With GGA-PBEsol, we obtain for ordered Sn0.5Ge0.5Se0.5Te0.5 [Pmm2] a ΔEf of -0.21 eV atom⁻¹. With GGA-PBEsol, we obtain for LiSbHf2O6 [I-42m] a ΔEf of -2.65 eV atom⁻¹. With PBE+U, we obtain for Eu2Zn3Sn [Pmc21] a ΔEf of -0.40 eV atom⁻¹. Calculations on ordered SrHf0.5Zr0.5O3 [Pmma] with MACE-MPA-0 (machine-learned potential) yield a ΔEf of -3.48 eV atom⁻¹. With SevenNet-l3i5 (machine-learned potential), we obtain for Pb3SSeTe [P3m1] a ΔEf of -0.50 eV atom⁻¹. With LDA, we obtain for Ba2ZnTeO6 [Fm-3m] a ΔEf of -2.36 eV atom⁻¹. With GGA-PBEsol, we obtain for CaLa2ZrO6 [P21/c] a ΔEf of -3.48 eV atom⁻¹. With LDA, we obtain for ordered W0.5Mo0.5B2 [P-3m1] (ordered P-3m1 structure with 0% unlike-atom pairs) (remark: doubtful: it includes the strain energy of another functional's geometry) a ΔEf of -0.44 eV atom⁻¹. Calculations on TaVC2 [R-3m] with PET-MAD-S 1.6 (machine-learned potential) yield a ΔEf of -0.65 eV atom⁻¹. With PET-OMat-S (machine-learned potential), we obtain for ordered RuPtGe0.5Si1.5 [Pm] a ΔEf of -0.58 eV atom⁻¹. Calculations on AuIn4 [I4/mmm] with SevenNet-l3i5 (machine-learned potential) yield a ΔEf of -0.07 eV atom⁻¹. Calculations on SnTe [P-6m2] with r²SCAN (remark: doubtful: it includes the strain energy of another functional's geometry) yield a ΔEf of -0.10 eV atom⁻¹. In the lab, SnTe (Fm-3m) shows a formation enthalpy of -61.9 kJ/mol (298.15 K).